Calculated properties

Crystal	Symmetry	System	Functional	Result	observed
hafnium zirconate (HfZrO₄)	P4̄m2, No. 115	-	DFT-PBEsol	unit-cell edge length a 3.569 angstrom; cell length c 5.154 angstrom; density 8.440 g cm⁻³; ⟨dNN⟩ 2.067 angstrom; distance from zirconium to the closest atom in its first coordination shell 2.073 angstrom; maximum first-shell bond length around zirconium 2.073 angstrom	-
CuNi	Pm3̄m, No. 221	-	rSCAN	magnetization M 0.13 Bohr magnetons per atom	-
MnFe2Si	Fm-3m	+1.2% uniaxial strain along [111]	DFT-PBEsol	magnetization M 0.75 Bohr magnetons per atom	unstrained MnFe2Si (L2_1, Fm-3m): saturation moment per atom = 0.583 μB
O₆PbSrZr₂	I4̄2m, No. 121	-3% isotropic strain within the (001) plane	DFT-PBEsol	energy difference ΔE with respect to the unstrained lattice 22.54 meV/atom; average of the two in-plane principal stresses (tension taken as positive) -9.014 GPa	-
AsBrHg₂	R3m, No. 160	-	PW91	electronic DOS in a window of about ±0.2 eV centered on the Fermi energy 0.106 states/eV per atom	-
Bi₂CaMg₂	P3̄m1, No. 164	uniaxial strain ∥ [112̄0]: -4.5%	DFT-PBEsol	frequency of the lowest Γ-point optical mode (negative values denote imaginary frequencies) 56.07 cm^-1	-
SnGeTe2	Cm	-1% biaxial strain in the (100) plane	DFT (LDA)	V/N 27.7 A^3/atom	-
W2Mo2Se7Te	P3m1	+1% biaxial strain in the (0001) plane	PBE+D3(BJ)	hole effective mass mh* harmonically averaged over directions 1.132 m₀; energy difference ΔE with respect to the unstrained lattice 2.600 meV/atom; average of the two in-plane principal stresses (tension taken as positive) 2.109 GPa	-